First-principles data

r²SCAN gives orthorhombic LiUHfS4 (Imma) a net magnetic moment μ of 0.00 Bohr magnetons per atom.
r2SCAN+U gives monoclinic LuNiF6 (C2/m) a net magnetic moment μ of 0.12 Bohr magnetons per atom.
r2SCAN+rVV10 gives monoclinic ZnRuCl6 (C2/m) a net magnetic moment μ of 0.00 Bohr magnetons per atom.
r2SCAN+U+rVV10 predicts that trigonal RbTlNiBr6 (P312) has a net magnetic moment μ of 0.22 Bohr magnetons per atom.
r²SCAN predicts that CeGeOSe2 (P21/m) has a net magnetic moment μ of 0.08 Bohr magnetons per atom.
r2SCAN+U predicts that orthorhombic YMnAlO5 (Pbam) has a net magnetic moment μ of 0.00 Bohr magnetons per atom.
r2SCAN+U gives monoclinic Ti17O24N6 (C2) a net magnetic moment μ of 0.00 Bohr magnetons per atom.
r²SCAN predicts that tetragonal FeCoZn (I4mm) has a net magnetic moment μ of 1.53 Bohr magnetons per atom.
r²SCAN gives hexagonal Gd2CBr (P6_3/mmc) a net magnetic moment μ of 3.69 Bohr magnetons per atom.
r²SCAN gives tetragonal Sr8AlRh3O16 (I-42m) a net magnetic moment μ of 0.00 Bohr magnetons per atom.
r²SCAN predicts that rhombohedral Ba4Ru2WO12 (R3m) has a net magnetic moment μ of 0.00 Bohr magnetons per atom.
r²SCAN predicts that trigonal AgCuSnF6 (P-31c) has a net magnetic moment μ of 0.01 Bohr magnetons per atom.
r²SCAN gives Y4Sc (I4/mmm) a net magnetic moment μ of 0.12 Bohr magnetons per atom.
r²SCAN predicts that orthorhombic Ca2CuAlO5 (Ima2) has a net magnetic moment μ of 0.00 Bohr magnetons per atom.
r²SCAN gives tetragonal YMnCuSi2 (I-4m2) a net magnetic moment μ of 0.70 Bohr magnetons per atom.
r²SCAN gives monoclinic SrFeGe2 (P2_1/m) a net magnetic moment μ of 0.00 Bohr magnetons per atom.
r2SCAN+U predicts that Ba3Cr2O6 (R-3c) has a net magnetic moment μ of 0.00 Bohr magnetons per atom.
r2SCAN+U gives monoclinic MnNpBr5 (C2/c) a net magnetic moment μ of 1.29 Bohr magnetons per atom.
r2SCAN+U gives monoclinic Ag2CrH2F8 (C2/m) a net magnetic moment μ of 0.15 Bohr magnetons per atom.
r²SCAN predicts that orthorhombic VNi2 (Cmcm) has a net magnetic moment μ of 0.36 Bohr magnetons per atom.
r²SCAN gives cubic Cu6FeGeSe8 (F-43m) a net magnetic moment μ of 0.15 Bohr magnetons per atom.
r2SCAN+U predicts that tetragonal PaPuO4 (I4_1/amd) has a net magnetic moment μ of 0.83 Bohr magnetons per atom.
r²SCAN predicts that CuHgCr4S8 (F-43m) has a net magnetic moment μ of 0.79 Bohr magnetons per atom.
r²SCAN predicts that cubic Ca6Pb2N (Fm-3m) has a net magnetic moment μ of 0.11 Bohr magnetons per atom.